Calculated properties

With r2SCAN+rVV10 with HSE06 band edges, we obtain for chalcopyrite CuAlTe2(103) with a trigonal MgCl2(0001) overlayer a valence band offset of the film with respect to the substrate of -3.31 eV and a conduction band offset of the film with respect to the substrate of 1.58 eV.

Calculations on ScAs on Ge(111) with r²SCAN yield an energy per unit interface area of 0.373 J/m2.

Calculations on rhombohedral Al2O3(0001) on a fluorite ThO2(111) substrate with r2SCAN+rVV10 yield an ideal work of separation (W_sep) of 1.36 J/m2, a shortest nearest-neighbor distance across the interface of 1.84 Å and an interface dipole Δ of 0.491 eV.

With r2SCAN+rVV10, we obtain for rutile IrO2(110) on a hexagonal BN(0001) substrate (remark: this method failed a lab check: work of separation) an ideal work of separation (W_sep) of 0.596 J/m2.

With r2SCAN+rVV10, we obtain for tetragonal BiOBr(001) on a tetragonal AuI(001) substrate an ideal work of separation (W_sep) of 0.189 J/m2, a shortest nearest-neighbor distance across the interface of 3.60 Å and an interface dipole Δ of 0.111 eV.

With r2SCAN+rVV10, we obtain for tetragonal Ti2N(110) on a rock-salt MgO(100) substrate (remark: this method failed a lab check: work of separation) an ideal work of separation (W_sep) of 1.83 J/m2.

Calculations on orthorhombic Ag2SeO4(011) with a β-PbF2(110) overlayer with r2SCAN+rVV10 with HSE06 band edges yield a valence band offset of the film with respect to the substrate of -1.26 eV and a conduction band offset of the film with respect to the substrate of 2.13 eV.

With HSE06, we obtain for Be2HfF8 [P-4n2] a calculated E_g (direct) of 9.31 eV.

With a dielectric-dependent hybrid + SOC, we obtain for the interface of NaSbO3 with AgNbO3 grown on LaAl0.5Sc0.5O3(001) (remark: this method failed a lab check: barrier for electrons) a conduction band offset of the second layer with respect to the first layer of 0.549 eV.

Calculations on tetragonal MnF2(100) with a cubic LiCl(100) overlayer with r2SCAN+rVV10 with HSE06 band edges yield a valence band offset of the film with respect to the substrate of -1.07 eV and a conduction band offset of the film with respect to the substrate of 2.00 eV.

Calculations on W6RuC7 [P-6m2] (face: (0 0 1)) with r²SCAN yield a {001} Wulff area fraction of 17 %.

With r2SCAN+rVV10, we obtain for Fm-3m Co2FeAl(110) on Pnma LaInO3(100) (remark: this method failed a lab check: work of separation) an ideal work of separation (W_sep) of 2.08 J/m2.

Calculations on trigonal CaMg2As2(0001) with a zinc-blende ZnTe(111)A overlayer, coincidence cell 3 with r2SCAN+rVV10 with HSE06 band edges yield a valence band offset of the film with respect to the substrate of -0.162 eV and a conduction band offset of the film with respect to the substrate of 0.0292 eV.

With r2SCAN+rVV10, we obtain for Pm-3m VTc(100) on Pm-3m RbHgF3(100) a shortest nearest-neighbor distance across the interface of 1.81 Å and an interface dipole Δ of -0.351 eV.

Calculations on GeSe monolayer in contact with HfN(100) with r2SCAN+rVV10 (remark: the sheet didn't stay whole) yield an unrelaxed work of adhesion of 1.56 J/m2, an interface distance d of 2.83 Å, a contact work function of 2.31 eV and a vacuum level shift on adding the 2D layer of 1.48 eV.

Calculations on Si0.9375Sn0.0625/Si0.9375Ge0.0625 on Si(001) with HSE06 + SOC yield a conduction band offset of the second layer with respect to the first layer of 0.0365 eV, a valence band offset of the first layer with respect to the second layer of 0.191 eV, a calculated E_g(first layer) of 0.846 eV and a calculated E_g(second layer) of 1.07 eV.